[optB88-vdW] tetragonal Rh₂LaP₂ (I4/mmm), (100) facet, 4.1 Å film: work function = 3.87 eV
[BEEF-vdW] tetragonal AlZn₄Ca₂Ge₃ (P4̄m2): density of states within about 0.4 eV of the Fermi level = 0.200 states/eV per atom
[DFT-LDA] tetragonal Ni₂HfSi₂ (I4/mmm), substitutional bismuth on the nickel site, 1 in 10: density of states within about 0.4 eV of the Fermi level = 0.418 states/eV per atom
[r2SCAN meta-GGA] cubic NiUSr₂O₆ (Fm3̄m): shear modulus (Hill average) = 54.72 GPa, Young's modulus (Hill average) = 144.6 GPa, elastic constant C11 = 220.7 GPa, elastic constant C12 = 92.08 GPa, elastic constant C44 = 49.12 GPa, highest zone-centre vibration of the computed cell = 768.1 cm⁻¹